DFT results

At the HSE06 on r2SCAN geometries level, an O atom (bonded to 1 In and 2 Ga; 2.27 Å from the defect) at interstitial H (charge -1; as H on metal; nearest metals Ga at 1.7 Å, In at 1.7 Å, Ga at 2.6 Å, In at 2.9 Å and In at 3.4 Å) in amorphous In-Ga oxide (In:Ga = 3:1) (remark: such values missed their lab check; a learned potential made the glass; usually not the lowest form at this charge; includes a lasting rearrangement of the glass) shows a ¹⁷O QCC (C_Q) of 4.56 MHz.

At the r2SCAN (VASP) level, S substituting for As at the (111) coherent twin boundary in BAs (#216) (rotation twin, q = +1, ΔE = E(defect at twin) − E(defect in bulk on the polar fault's lower-energy side)) (remark: not checked against measurements; uncertain by about 0.005 eV from the potential step across the fault) shows an E_seg (hexagonal stacking, 1.1 Å from the fault midplane toward the cation face) of 0.049 eV, a relative defect energy ΔE at a cubic (k) site 1.7 Å from the fault mid-plane towards the anion-polar face of 0.003 eV, a site energy ΔE in a cubic stacking environment, 3.8 Å from the centre of the planar defect towards the cation-terminated face of 0.034 eV, a relative defect energy ΔE at a cubic (k) site 4.5 Å from the fault mid-plane towards the anion-polar face of -0.002 eV and a site energy ΔE in a cubic stacking environment, 6.6 Å from the centre of the planar defect towards the cation-terminated face of 0.029 eV.

According to r2SCAN on r2SCAN+rVV10 geometries, a C atom (bonded to 3 H and C) of intact adsorbed BuSH on clean Mo(110) surface (adsorbate coverage of 0.89 per nm²) (remark: at best metastable, as a reacted form is lower) has a net Bader charge of the carbon atom in the ground state of 0.04 e.

According to r2SCAN+rVV10, the tetragonal polymorph of Hf0.5Zr0.5O2 (P42/nmc) (-2% biaxial strain relative to the polar phase's (011) plane, lowest-energy orientation for this phase, one Hf16Zr16O64 SQS cell) (remark: not checked against measurements) has a short lattice constant of the pseudocubic cell of 5.048 Å, an intermediate pseudocubic lattice parameter of 5.048 Å and a longest pseudocubic lattice parameter of 5.145 Å.